Calculated properties

| Compound | Case | Theory | Remark | Result |
|---|---|---|---|---|
| amorphous SiCN:H with a hydrogen content of 21 at.% (simulation cell Si46N32C26H28) | reaction Si-H + HCl → Si-Cl + H2 of one molecule with one Si-H bond, at one 1.49 Å bond picked for a low transition state and for a low product, with the attacked Si bonded to 1 H, 2 N and 1 C, and the leaving H to 1 Si | r²SCAN on r²SCAN+rVV10 geometries | the same calculation in r2SCAN+rVV10 missed its lab check on reaction energies; the glass is a bond-switching model; this glass's gap and easiest reactions may be those of defects | net reaction energy (zero at infinitely separated molecule and glass, byproduct evolved as free gas, exothermic negative) -1.00 eV |
| otherwise H-covered diamond(111) | reaction NH2* → NH* + H* (decomposition of an adsorbed fragment; the group's H moves to a surface C atom that is two bonds from its site) at two neighbouring top atoms (C-NH2 and bare C), 0.88 nm² cell | r²SCAN+rVV10 | not checked against measurements | energy change of the reaction 0.04 eV |
| dissociation of adsorbed HCOOH into adsorbed CHOH and O on the Rh(211) surface precovered with 1.7 MeCp ligands per nm² | 1.78 nm² cell | rev-vdW-DF2 | not checked against measurements; the layer has a lower arrangement that the search missed | reaction energy with each species adsorbed separately -0.22 eV |
| dissociation of adsorbed Zr(CH3)2 into adsorbed Zr(CH2)(CH3) and adsorbed H on the Si-terminated (021) surface of ZrSi2 (c < a < b setting) | - | r²SCAN+rVV10//rev-vdW-DF2 | this method puts whole depositions too far uphill | reaction energy with each species adsorbed separately -0.84 eV |
| the reaction Me-amd* → CH3CNCH3* + CH3N* on Co/Si-terminated CoSi2(110) | Me-amd: N,N'-dimethylacetamidinate | r²SCAN+rVV10//rev-vdW-DF2 | not checked against measurements | reaction energy with each species adsorbed separately -0.71 eV |
| AlF3* dissociation to AlF2* + F* on the (110) face of Al-terminated D0₂₃ (ZrAl3-type) ZrAl3 | - | r²SCAN+rVV10//rev-vdW-DF2 | this method puts whole depositions too far uphill | reaction energy with each species adsorbed separately 0.36 eV |
| reaction Al(CH3)(Cp)* → Al(CH3)* + (Cp)* on Al/Cu-terminated θ-CuAl2(101) | - | RPBE//rev-vdW-DF2 | this method puts whole depositions too far uphill | reaction energy with each species adsorbed separately -0.13 eV |
| Cl-covered Ge(001)-2×1 | reaction Ge2H6(g) + Cl* → GeH3* + GeH3Cl(g) (exchange with a surface group; the two bonds swap partners) at a surface Sn atom next to Ge, 2.56 nm² cell | RPBE//r²SCAN+rVV10 | not checked against measurements; other bonds change too | net reaction energy including product desorption, from separated reactants to separated products -0.22 eV; reaction energy from separated reactants to adsorbed products, before desorption 0.69 eV; desorption energy E_des (gaseous product) -0.91 eV |
| Hf(NH2)F3* → Hf(NH2)F2* + F* on Hf/N-terminated HfN(100) | - | r²SCAN+rVV10//rev-vdW-DF2 | this method puts whole depositions too far uphill | reaction energy with each species adsorbed separately 0.47 eV |
| hydroxylated m-HfO2(-111) slab carrying 2.3 terminal OH and 2.3 bridging OH groups per square nanometre | reaction O-H* + SiH(NMe2)3 → O-SiH(NMe2)2* + HNMe2 (first ligand exchange), 1.31 nm² cell | HSE06-D3(BJ)//r²SCAN+rVV10 | not checked against measurements; other bonds change too | reaction energy after byproduct desorption, relative to the separated reactants -1.33 eV |
| elementary step CH2CH2I* + * → CH2CHI* + H* on Pt(111) | - | r²SCAN+rVV10//rev-vdW-DF2 | not checked against measurements | reaction energy with each species adsorbed separately -0.34 eV |
| reaction AlH(dmap)* → Al(dmap)* + H* on Al-terminated NiAl(100) | dmap: 1-dimethylamino-2-propoxide | r²SCAN+rVV10//rev-vdW-DF2 | this method puts whole depositions too far uphill | reaction energy with each species adsorbed separately 0.01 eV |
| glassy In2O3 | reaction In-O + HBr → In-Br + H-O of one molecule with one In-O bond, at one 2.06 Å bond picked for a low transition state, with the attacked In bonded to 5 O, and the leaving O to 3 In at angles of 119° and 122° to the bond | rev-vdW-DF2 on r²SCAN+rVV10 geometries | the same calculation in r2SCAN+rVV10 missed its lab check on reaction energies; a learned potential made the glass; other bonds change too; the search is unsure in glasses with a metal; the molecule falls apart with no barrier; the attacked bond doesn't fully break; includes a lasting rearrangement of the glass | energy of the product minus that of the free molecule plus the empty glass 0.60 eV |
| otherwise clean AlN(10-10) | reaction NH2* + H* → NH* + H2(g) (elimination from an adsorbed fragment; the group's H leaves with the other site's H) at two bonded surface atoms (Al-NH2 and N-H), 1.23 nm² cell | HSE06-D3(BJ)//r²SCAN+rVV10 | not checked against measurements; other bonds change too; the initial surface has a lower form; the path's product lies well above the lowest; the surface rearranged as it relaxed | overall reaction energy, products separated 4.55 eV; E_rxn, adsorbed final state, no desorption 4.39 eV |
| dissociation of adsorbed HCOOH into adsorbed HCOO and H on Ru(10-15) at an EtCp precoverage of 1.8 nm⁻² | 1.69 nm² cell | rev-vdW-DF2 | not checked against measurements; an adsorbed state may be short-lived | reaction energy with each species adsorbed separately -1.41 eV |
| SiH3Cl* → SiH2Cl* + H* on Si-terminated PtSi(011) (b < a < c) with 6.3 Cl nm⁻² preadsorbed | 1.58 nm² cell | rev-vdW-DF2 | not checked against measurements; the surface itself rearranges | reaction energy with each species adsorbed separately -0.03 eV |